{"formula": "Rh", "sg": "Fm-3m, no. 225", "case": "freestanding 0.67-nm-thick (110)-oriented thin film, slab of 5 atomic layers, ordered O adlayer (9.8 atoms/nm²) on the top surface", "xc": "RPBE on rescaled r²SCAN geometries", "remark": "functionals differ widely on its moments", "largest atomic magnetic moment [μB]": 0.00}
{"formula": "MoP", "sg": "P-6m2, no. 187", "case": "unsupported Ø 1.2 nm nanowire with [10-10] axial orientation, made, Mo22P22 per period, 44 atoms in total", "xc": "RPBE on rescaled r²SCAN geometries", "remark": "functionals differ widely on its moments", "largest atomic magnetic moment [μB]": 0.77, "lowest atomic magnetic moment (negative if opposed to the largest) [μB]": -0.46, "net sum of the atomic magnetic moments (per 44-atom cell) [μB]": 1.62}
{"formula": "Co", "sg": "Fm-3m, no. 225", "case": "freestanding 1.73-nm-thick (100)-oriented thin film, 10-layer slab", "xc": "RPBE on rescaled PBEsol geometries", "largest atomic magnetic moment [μB]": 1.88, "lowest atomic magnetic moment (negative if opposed to the largest) [μB]": 1.69, "net sum of the atomic magnetic moments (per 10-atom cell) [μB]": 17.40}
{"formula": "Mo", "sg": "Im-3m, no. 229", "case": "unsupported Ø 0.47 nm nanowire with [111] axial orientation, made, periodic cell containing 3 atoms", "xc": "r²SCAN", "remark": "the relaxation wasn't fully converged; magnetic here, unlike the bulk, perhaps spuriously; its moments are unsure; functionals differ widely on its moments; another spin state competes", "largest atomic magnetic moment [μB]": 0.57, "lowest atomic magnetic moment (negative if opposed to the largest) [μB]": 0.14, "net sum of the atomic magnetic moments (per 3-atom cell) [μB]": 0.87}
{"formula": "TiSi", "sg": "Pnma, no. 62", "case": "unsupported Ø 0.59 nm nanowire with [100] axial orientation, made, Ti6Si6 per period, 12 atoms in total", "xc": "RPBE on rescaled r²SCAN geometries", "remark": "partly reconstructed from the ideal cut", "largest atomic magnetic moment [μB]": 0.89, "lowest atomic magnetic moment (negative if opposed to the largest) [μB]": -0.80, "net sum of the atomic magnetic moments (per 12-atom cell) [μB]": 1.34}
{"formula": "Pt", "sg": "Fm-3m", "case": "free-standing 0.73 nm diameter [111] nanowire, 19 atoms per repeat", "xc": "GGA-PBEsol", "largest atomic magnetic moment [μB]": 0.53, "lowest atomic magnetic moment (negative if opposed to the largest) [μB]": 0.08, "net sum of the atomic magnetic moments (per 19-atom cell) [μB]": 2.87}
{"formula": "CoSi", "sg": "P213", "case": "free-standing 0.66 nm thick (100) film, 12 atomic layers, both faces Co/Si-terminated and cut 0.87 Å above the next Co/Si layer, with 5.2 H atoms/nm² adsorbed in an ordered layer on the top face", "xc": "RPBE on rescaled r²SCAN geometries", "largest atomic magnetic moment [μB]": 0.82, "lowest atomic magnetic moment (negative if opposed to the largest) [μB]": -0.01, "net sum of the atomic magnetic moments (per 13-atom cell) [μB]": 2.17}
{"formula": "TaP", "sg": "I4_1md, no. 109", "case": "freestanding 2.28-nm-thick (001)-oriented thin film, thickness: 16 atomic layers, surfaces: nonequivalent, top termination: Ta", "xc": "PBEsol on rescaled r²SCAN geometries", "remark": "functionals differ widely on its moments", "largest atomic magnetic moment [μB]": 0.00}
{"formula": "CoAl", "sg": "Pm-3m, no. 221", "case": "freestanding 0.71-nm-thick (100)-oriented thin film, 5 atomic planes thick, aluminum outermost on each side", "xc": "GGA-PBEsol", "largest atomic magnetic moment [μB]": 0.45, "lowest atomic magnetic moment (negative if opposed to the largest) [μB]": -0.01, "net sum of the atomic magnetic moments (per 5-atom cell) [μB]": 0.91}
{"formula": "RhSi", "sg": "P213", "case": "free-standing 0.86 nm diameter [110] nanowire, 30 atoms per repeat, as Rh15Si15", "xc": "RPBE on rescaled r²SCAN geometries", "remark": "functionals differ widely on its moments", "largest atomic magnetic moment [μB]": 0.00}
{"formula": "MoSi2", "sg": "I4/mmm, no. 139", "case": "unsupported Ø 0.44 nm nanowire with [001] axial orientation, made, Mo3Si6 per period, 9 atoms in total", "xc": "PBEsol on rescaled r²SCAN geometries", "remark": "partly reconstructed from the ideal cut", "largest atomic magnetic moment [μB]": 0.32, "lowest atomic magnetic moment (negative if opposed to the largest) [μB]": -0.01, "net sum of the atomic magnetic moments (per 9-atom cell) [μB]": 0.60}
{"formula": "WC", "sg": "P-6m2, no. 187", "case": "unsupported Ø 1.06 nm nanowire with [0001] axial orientation, made, W12C12 per period, 24 atoms in total", "xc": "r²SCAN", "remark": "magnetic here, unlike the bulk, perhaps spuriously; functionals differ widely on its moments", "largest atomic magnetic moment [μB]": 0.21, "lowest atomic magnetic moment (negative if opposed to the largest) [μB]": -0.20, "net sum of the atomic magnetic moments (per 24-atom cell) [μB]": 0.04}
{"formula": "TaN", "sg": "P-6m2, no. 187", "case": "freestanding 1.76-nm-thick (11-20)-oriented thin film, 12-layer slab", "xc": "PBEsol on rescaled r²SCAN geometries", "largest atomic magnetic moment [μB]": 0.25, "lowest atomic magnetic moment (negative if opposed to the largest) [μB]": 0.00, "net sum of the atomic magnetic moments (per 24-atom cell) [μB]": 0.64}
{"formula": "NiSi", "sg": "Pnma, no. 62", "case": "unsupported Ø 0.57 nm nanowire with [001] axial orientation, made, Ni6Si6 per period, 12 atoms in total", "xc": "r²SCAN", "remark": "partly reconstructed from the ideal cut; magnetic here, unlike the bulk, perhaps spuriously; functionals differ widely on its moments; its moments gain little, and may vanish with more k-points", "largest atomic magnetic moment [μB]": 0.11, "lowest atomic magnetic moment (negative if opposed to the largest) [μB]": 0.00, "net sum of the atomic magnetic moments (per 12-atom cell) [μB]": 0.58}
{"formula": "Ru", "sg": "P63/mmc", "case": "free-standing 0.49 nm diameter [0001] nanowire, 6 atoms per repeat", "xc": "RPBE on rescaled r²SCAN geometries", "largest atomic magnetic moment [μB]": 0.31, "net sum of the atomic magnetic moments (per 6-atom cell) [μB]": 1.86}
{"formula": "TiSi2", "sg": "Fddd", "case": "free-standing 0.44 nm diameter [010] nanowire, with a the shortest axis and c the longest, 9 atoms per repeat, as Ti3Si6", "xc": "PBEsol on rescaled r²SCAN geometries", "remark": "partly reconstructed from the ideal cut", "largest atomic magnetic moment [μB]": 0.35, "lowest atomic magnetic moment (negative if opposed to the largest) [μB]": -0.35, "net sum of the atomic magnetic moments (per 9-atom cell) [μB]": 0.00}
{"formula": "Nb", "sg": "Im-3m, no. 229", "case": "freestanding 0.66-nm-thick (100)-oriented thin film, 4-layer slab", "xc": "RPBE on rescaled r²SCAN geometries", "remark": "functionals differ widely on its moments", "largest atomic magnetic moment [μB]": 0.44, "lowest atomic magnetic moment (negative if opposed to the largest) [μB]": -0.01, "net sum of the atomic magnetic moments (per 4-atom cell) [μB]": 0.86}
{"formula": "IrAl", "sg": "Pm-3m, no. 221", "case": "unsupported Ø 0.44 nm nanowire with [111] axial orientation, made, Al3Ir3 per period, 6 atoms in total", "xc": "RPBE on rescaled r²SCAN geometries", "largest atomic magnetic moment [μB]": 0.38, "lowest atomic magnetic moment (negative if opposed to the largest) [μB]": 0.00, "net sum of the atomic magnetic moments (per 6-atom cell) [μB]": 1.14}
{"formula": "NbAs", "sg": "I41md", "case": "free-standing 1.18 nm thick (001) film, 8 atomic layers, unlike faces with the top one Nb-terminated, with 8.3 H atoms/nm² adsorbed in an ordered layer on the top face", "xc": "r²SCAN", "remark": "magnetic here, unlike the bulk, perhaps spuriously; functionals differ widely on its moments", "largest atomic magnetic moment [μB]": 0.45, "lowest atomic magnetic moment (negative if opposed to the largest) [μB]": -0.03, "net sum of the atomic magnetic moments (per 9-atom cell) [μB]": 0.52}
{"formula": "Ir", "sg": "Fm-3m, no. 225", "case": "unsupported Ø 0.63 nm nanowire with [110] axial orientation, made, periodic cell containing 6 atoms", "xc": "RPBE on rescaled r²SCAN geometries", "remark": "the relaxation wasn't fully converged; functionals differ widely on its moments", "largest atomic magnetic moment [μB]": 0.47, "lowest atomic magnetic moment (negative if opposed to the largest) [μB]": 0.17, "net sum of the atomic magnetic moments (per 6-atom cell) [μB]": 1.92}
{"formula": "MgO", "sg": "Fm-3m, no. 225", "case": "mode I cleavage on (311), complementary O- and Mg-terminated surfaces, initial interplanar distance 0.63 Å at the cleavage plane", "xc": "r²SCAN", "remark": "may depend on the slab's thickness", "largest atomic magnetic moment (rigidly separated, far apart) [μB]": 0.71}
{"formula": "RuAl", "sg": "Pm-3m, no. 221", "case": "unsupported Ø 1.17 nm nanowire with [100] axial orientation, made, Al12Ru12 per period, 24 atoms in total", "xc": "RPBE on rescaled r²SCAN geometries", "remark": "functionals differ widely on its moments", "largest atomic magnetic moment [μB]": 0.53, "lowest atomic magnetic moment (negative if opposed to the largest) [μB]": -0.02, "net sum of the atomic magnetic moments (per 24-atom cell) [μB]": 1.13}
{"formula": "Al3Ti", "sg": "I4/mmm, no. 139", "case": "unsupported Ø 0.61 nm nanowire with [001] axial orientation, made, D022 structure, 16 atoms per repeat, as Al12Ti4", "xc": "RPBE on rescaled r²SCAN geometries", "remark": "partly reconstructed from the ideal cut", "largest atomic magnetic moment [μB]": 1.08, "lowest atomic magnetic moment (negative if opposed to the largest) [μB]": -0.56, "net sum of the atomic magnetic moments (per 16-atom cell) [μB]": 1.72}
{"formula": "Ge", "sg": "Fd-3m, no. 227", "case": "cleavage along a (111) plane decorated with H interstitials, Γ_H = 3.58 nm⁻² (1 per 2 primitive 2D cells), cell charge q = 0, cleaved between atomic planes spaced by 2.46 Å", "xc": "r²SCAN", "largest atomic magnetic moment (rigidly separated, far apart) [μB]": 0.26}